Calculated properties

| Crystal | Symmetry | Case | measured | Method | Average electron effective mass [m₀] |
|---|---|---|---|---|---|
| CdBeSSe | P3m1 | -2.25% (0001) biaxial strain, out-of-plane dimension fixed | - | revPBE | 0.17 |
| gallium monoarsenide | - | at 4 GPa | GaAs (F-43m) at ambient pressure: electron mass = 0.068 m_e (Γ valley) | DFT-PBEsol | 0.05 |
| ZnSrPF | P4/nmm | - | - | DFT-PBEsol | 0.25 |
| indium monophosphide | - | ε_[001] = -1.5%, uniaxial | unstrained InP (F-43m): electron mass = 0.077 m_e (at Γ) | PBE+D3 | 0.05 |
| zinc-blende boron monophosphide | F-43m | at 3 GPa | BP (zincblende, F-43m) at ambient pressure: electron mass = 0.67 m_e (300 K) | DFT-PBEsol | 0.31 |
| InYN2 | P-4m2 | - | - | DFT-PBEsol | 0.21 |
| CaZn2O3 | I4/mmm | - | - | DFT-r2SCAN | 0.23 |
| caesium silver antimony chloride double perovskite | Fm-3m | at 2 GPa | - | MS2 | 0.36 |
| ordered Ga0.25Sc0.25Al0.5N | R-3m | - | - | DFT-PBEsol | 0.46 |
| antifluorite K2Se | Fm-3m | - | - | DFT-PBEsol | 0.32 |
| rock-salt rubidium iodide | Fm-3m | at 2 GPa | RbI (Fm-3m) at ambient pressure: electron mass = 0.72 m_e (polaron mass, cyclotron resonance) | DFT-PBE | 0.31 |
| cadmium(II) telluride | - | - | electron mass = 0.11 m_e (zincblende, 300 K) | AM05+SOC | 0.04 |